Computed values

Within HSE06 ΔSCF on r²SCAN geometries, an O atom (neighbours Ga at 1.91 Å (which has 4 O), Ga at 1.93 Å (5 O), Ga at 2.24 Å (5 O), Ga at 2.27 Å (5 O); 1.55 Å from the defect) at an O vacancy (charge +2; the missing O was bonded to 3 Ga; nearest metals Ga at 1.7 Å, Ga at 2.0 Å, Ga at 2.8 Å, Ga at 3.3 Å and Ga at 3.3 Å) in amorphous Ga₂O₃ (remark: not checked against measurements; a learned potential made the glass; includes a lasting rearrangement of the glass; without the cell's charged background, about 0.2 eV higher per unit of positive charge) is found to have an O 1s core-level binding energy shift relative to the O average in the defect-free film of 0.10 eV. Within HSE06 ΔSCF on r²SCAN geometries, an O atom (of a hydroxyl; neighbours Zn at 1.94 Å (which has 4 O), Zn at 2.08 Å (4 O); H at 0.971 Å; 0.97 Å from the defect) at an O vacancy holding two H (charge +2; as one H on metal and a hydroxyl; the missing O was bonded to 4 In; nearest metals In at 2.2 Å, In at 2.2 Å, In at 2.5 Å, Zn at 3.0 Å and In at 3.1 Å) in amorphous In-Ga-Zn-O (In:Ga:Zn = 2:1:3) (remark: a learned potential made the glass; includes a lasting rearrangement of the glass; without the cell's charged background, about 0.2 eV higher per unit of positive charge) is found to have an O 1s core-level binding energy shift relative to the O average in the defect-free film of 1.16 eV.